DFT results

Calculations on a two-dimensional (2D) nanosheet of InP with GGA-PBE yield a calculated energy gap of 0.00 eV.